{"formula": "bare Ge(100) in the p(2×2) buckled-dimer reconstruction", "case": "surface Ge atom (bonded to 4 Ge, and to Hf of the adsorbate; 1.7 Å below the adsorbate-free surface's top heavy atom) beside the adsorbed product of the step HfCl4 → HfCl3* + Cl*, coverage 0.78 per nm²", "xc": "r2SCAN ΔSCF on r2SCAN+rVV10 geometries", "remark": "its lab check passed, but had no case like this; a 3p hole stands in for the 3d one; the product may have lower forms", "binding energy E_b of the germanium 3d5/2 level with respect to the vacuum level of the surface without adsorbates (calibrated to one measured line) [eV]": 33.80, "Ge 3d5/2 chemical shift referenced to the substrate's own Ge 3d5/2 line [eV]": 0.00, "initial-state term of ΔE_B(Ge 3d5/2) relative to the substrate line [eV]": 0.05, "screening component of the substrate-referenced germanium 3d5/2 binding-energy shift [eV]": -0.05}